Simulation summary

ordered SrYAuSe0.5S2.5 [Pm, No. 6] was studied in hybrid DFT (HSE06), where its average bond length from Se to its 5 closest atoms equals 2.942 Å and its average bond length from S to its 5 closest atoms equals 2.837 Å.